## K2 Mo1 O8 P1 Yb1 [Ibca, orthorhombic]
r2SCAN results
effective density of states at the valence band edge at 300 K: 8.2e+20 cm⁻³
energy separation to the next valence band of the same spin: 0.00 eV
splitting between the highest spin-up and highest spin-down valence states: 0.25 eV

## Ra₂PtCmO₆ [Fm-3m, cubic]
r2SCAN results
highest O NQR frequency: 1.98 MHz